Calculated properties

α-quartz silica, Zr–K complex (Zr_Si–K_i), charge 0, spin 1/2, about C1 symmetry, nucleus: O with 1 Si at 1.58 Å and 1 Zr at 2.00 Å, 2.0 Å from the atom with the most spin by r2SCAN on HSE06 geometries (remark: this charge is never the stable one; in a test radical the isotropic part was over 25% off the all-electron value) → isotropic ¹⁷O hyperfine coupling a -15.4 MHz, axial ¹⁷O hyperfine coupling b (A∥ = a + 2b) -1.79 MHz
monoclinic zirconium dioxide, Ge–La complex (Ge_Zr–La_Zr), charge 0, spin 1/2, about C1 symmetry, nucleus: O with 3 Zr at 2.05 to 2.17 Å, 2.7 Å from the atom with the most spin by PBEsol on HSE06 geometries (remark: a lower, rearranged state exists) → isotropic ¹⁷O hyperfine coupling a -2.38 MHz, axial ¹⁷O hyperfine coupling b (A∥ = a + 2b) -4.46 MHz, quadrupole coupling eQVzz/h of ¹⁷O -0.48 MHz, net spin on the atom (in its Voronoi cell) 0.027 electrons